DFT results

Within PBEsol, Ru segregated to the Σ11 (332)[1-10] symmetric tilt GB in face-centred cubic Cu (0.83 solute atoms per nm²) (remark: the same calculation in r2SCAN missed its lab check) is found to have a segregation energy from its most stable site in bulk Cu (negative if bound) (most stable site) of -0.06 eV.